Crystal; Symmetry; System; Method; Remark; Mean density of states in a window of roughly ±0.4 eV centred on E_F [states/eV per atom]
In6NP3Sb2; P3m1; -2.4% uniaxial strain along [1-100]; DFT (LDA); doubtful: the k-mesh, or the interpolation on it, may be too coarse; 0.101